Computed values

compound & symmetry & method & net magnetization [μB per atom] \\
\hline
MoLiF$_{4}$ & No. 14 & r²SCAN+U & 0.00 \\